Calculated properties

HfSe2, sheet, +1.6% biaxial strain in its plane
functional: PBEsol
average nearest-neighbor distance: 2.667 Å
vertical distance between the top and bottom atoms: 3.086 Å
d_min(Hf–first shell): 2.667 Å
distance from Hf to its farthest first-shell neighbor: 2.667 Å

α-quartz germanium dioxide (space group P3221, #154)
functional: PBEsol
remark: doubtful
average nearest-neighbor distance: 1.752 Å
smallest separation between any germanium atom and another atom: 1.752 Å

Sc2O3 (space group R3m), +1% uniaxial strain along [1-100], other dimensions held
functional: PBEsol
average nearest-neighbor distance: 2.047 Å
d_min(Sc–first shell): 1.975 Å
distance from Sc to its farthest first-shell neighbor: 2.267 Å

A15 Mo3Pt, (111) biaxial strain, ε_∥ = +2%, ε_⊥ = 0
functional: PBE
average nearest-neighbor distance: 2.612 Å
d_min(Pt–first shell): 2.835 Å
distance from Pt to its farthest first-shell neighbor: 2.841 Å

Mn3Ni3Sn2 (space group Amm2, #38), (001) biaxial strain, ε_∥ = +2.4%, ε_⊥ = 0
functional: PBEsol
average nearest-neighbor distance: 2.536 Å
d_min(Ni–first shell): 2.498 Å
distance from Ni to its farthest first-shell neighbor: 2.912 Å

ordered ZrNiGe1.5Si0.5 (space group Pm, #6), +1.8% shear, axes [100] and [010]
functional: LDA
average nearest-neighbor distance: 2.444 Å
d_min(Si–first shell): 2.313 Å
distance from Si to its farthest first-shell neighbor: 2.796 Å

ordered Mg0.5Zn0.5O (space group P-4m2, #115), +3.6% shear, axes [100] and [001]
functional: LDA
average nearest-neighbor distance: 1.947 Å
d_min(O–first shell): 1.942 Å
distance from O to its farthest first-shell neighbor: 1.960 Å

VFe2Co (space group P4/mmm, #123), +1.5% strain along [100], no Poisson relaxation
functional: PBEsol
remark: doubtful
average nearest-neighbor distance: 2.451 Å
d_min(Co–first shell): 2.453 Å
distance from Co to its farthest first-shell neighbor: 2.906 Å

half-Heusler NiZnSb, fixed NiMnSb cell
functional: PBEsol
average nearest-neighbor distance: 2.518 Å
mean distance d_avg of the 4 nearest atoms from the Zn site: 2.518 Å

TiMo2NbS8 (space group P3m1, #156), (0001) biaxial strain, ε_∥ = +2%, ε_⊥ = 0
functional: PBE+D3(BJ)
average nearest-neighbor distance: 2.437 Å
d_min(S–first shell): 2.419 Å
distance from S to its farthest first-shell neighbor: 2.466 Å

WMoSiN (space group Pmm2, #25), +3% strain along [010], no Poisson relaxation
functional: PBE
average nearest-neighbor distance: 2.296 Å
d_min(Mo–first shell): 2.201 Å
distance from Mo to its farthest first-shell neighbor: 2.201 Å

TiWO5 (space group Pmc21, #26), +0.75% shear, axes [001] and [010]
functional: PBEsol
average nearest-neighbor distance: 1.791 Å
d_min(W–first shell): 1.721 Å
distance from W to its farthest first-shell neighbor: 1.881 Å

gallium nitride (GaN), isolated sheet
functional: PBEsol
average nearest-neighbor distance: 1.836 Å
vertical distance between the top and bottom atoms: 0.000 Å
unit-cell edge length a: 3.180 Å
mean distance d_avg of the 3 nearest atoms from the Ga site: 1.836 Å

NbMoGe2Si2 (space group F222, #22), -2.25% strain along [100], no Poisson relaxation
functional: r2SCAN
average nearest-neighbor distance: 2.545 Å
d_min(Si–first shell): 2.521 Å
distance from Si to its farthest first-shell neighbor: 3.279 Å

vanadium diselenide (VSe2), isolated sheet
functional: PBE
average nearest-neighbor distance: 2.497 Å
vertical distance between the top and bottom atoms: 3.158 Å
mean distance d_avg of the 3 nearest atoms from the Se site: 2.497 Å

W2MoN3 (space group Amm2, #38), (010) biaxial strain, ε_∥ = +3%, ε_⊥ = 0
functional: PBE
average nearest-neighbor distance: 2.228 Å
d_min(N–first shell): 2.216 Å
distance from N to its farthest first-shell neighbor: 2.327 Å

ordered ScInSe0.5S1.5Te, isolated sheet
functional: PBEsol
average nearest-neighbor distance: 2.620 Å
vertical distance between the top and bottom atoms: 6.646 Å
unit-cell edge length a: 7.834 Å
b: 13.57 Å

MoSn2S6 (space group C2/m), -3.6% biaxial strain in the (001) plane, other dimensions held
functional: rev-vdW-DF2
average nearest-neighbor distance: 2.465 Å
d_min(Sn–first shell): 2.521 Å
distance from Sn to its farthest first-shell neighbor: 2.631 Å

Ge3S2Te3Se, isolated sheet, fixed Sn3S2Te3Se cell
functional: PBEsol
average nearest-neighbor distance: 2.435 Å
vertical distance between the top and bottom atoms: 3.280 Å
mean distance d_avg of the 6 nearest atoms from the Ge site: 2.742 Å

strontium hydride (SrH2) (space group Pnma, #62), fixed BaH2 cell
functional: PBEsol
average nearest-neighbor distance: 2.574 Å
mean distance d_avg of the 9 nearest atoms from the Sr site: 2.739 Å

ordered Sn0.5Si0.5C (space group P-4m2, #115), (001) biaxial strain, ε_∥ = +2.4%, ε_⊥ = 0
functional: PBE
average nearest-neighbor distance: 2.030 Å
d_min(Si–first shell): 1.975 Å
distance from Si to its farthest first-shell neighbor: 1.975 Å

ZrMoN2 (space group P-6m2), +1.5% shear strain between [1-100] and [11-20]
functional: PBEsol
average nearest-neighbor distance: 2.172 Å
d_min(Mo–first shell): 2.135 Å
distance from Mo to its farthest first-shell neighbor: 2.149 Å

In2S3 (space group R-3m), +1.5% biaxial strain in the (0001) plane, other dimensions held
functional: PBE+D3(BJ)
average nearest-neighbor distance: 2.600 Å
d_min(In–first shell): 2.538 Å
distance from In to its farthest first-shell neighbor: 2.850 Å

zinc blende ZnS (space group F-43m, #216), (001) biaxial strain, ε_∥ = +2%, ε_⊥ = 0
functional: PBEsol
average nearest-neighbor distance: 2.351 Å
d_min(S–first shell): 2.351 Å
distance from S to its farthest first-shell neighbor: 2.351 Å

AuZn2Ga2 (space group Ccc2), on the lattice of AuZn2Sn2
functional: PBE
remark: doubtful: a control may not isolate what it is meant to, or may not be quite as described
average nearest-neighbor distance: 2.641 Å
mean distance d_avg of the 5 nearest atoms from the Ga site: 2.827 Å

LaGa2 (space group P6/mmm, #191), fixed LaCu2 cell
functional: PBE
average nearest-neighbor distance: 2.720 Å
mean distance d_avg of the 3 nearest atoms from the Ga site: 2.503 Å

Pb2HfNbO6 (space group P4/mmm, #123), +4.5% shear, axes [110] and [001]
functional: PBE
average nearest-neighbor distance: 2.180 Å
d_min(O–first shell): 2.035 Å
distance from O to its farthest first-shell neighbor: 2.096 Å

ordered PbSiS2Te0.5Se1.5, isolated sheet
functional: PBE
average nearest-neighbor distance: 2.390 Å
vertical distance between the top and bottom atoms: 4.906 Å
unit-cell edge length a: 7.108 Å
b: 14.97 Å
mean distance d_avg of the 6 nearest atoms from the Pb site: 3.044 Å

ZrSn3S6Te2 (space group Cm, #8), (001) biaxial strain, ε_∥ = +3.6%, ε_⊥ = 0
functional: PBE
average nearest-neighbor distance: 2.639 Å
d_min(Zr–first shell): 2.528 Å
distance from Zr to its farthest first-shell neighbor: 2.602 Å

La2ScAlO6 (space group C2/m), +3% biaxial strain in the (100) plane, other dimensions held
functional: r2SCAN
average nearest-neighbor distance: 2.067 Å
d_min(La–first shell): 2.439 Å
distance from La to its farthest first-shell neighbor: 2.561 Å

Fe7Pt (space group Im-3m), on the lattice of Fe7Co
functional: LDA
average nearest-neighbor distance: 2.386 Å
mean distance d_avg of the 8 nearest atoms from the Pt site: 2.386 Å

Zn2SeTe (space group P3m1), +1.5% shear strain between [11-20] and [1-100]
functional: PBE
average nearest-neighbor distance: 2.534 Å
d_min(Se–first shell): 2.486 Å
distance from Se to its farthest first-shell neighbor: 2.556 Å